Crystal  Symmetry  System  Theory  avg. E$_{bind}$ per interstitial H atom [eV]  Volumetric swelling on hydrogen uptake [%]  Calculated E$_g$ after H filling [eV]
Ca3V2O8  C2/c  element: H  HSE  -0.15  4.6  3.15